Calculated properties

At the ωB97X-D3(BJ) level, the gas-phase reaction MoO2Br2 + Si(OH)(CH3)(OSiH3)2 → MoO2(OSi(CH3)(OSiH3)2)Br + HBr (second reactant: a molecular model of a silanol beside a methyl; surface modeled: a low-k organosilicate) shows a ΔS$_{rxn}$ at 298 K and 1 bar of -55.8 J/(mol K) and a vibrational zero-point term in Δ$_{r}$H of -8.0 kJ/mol.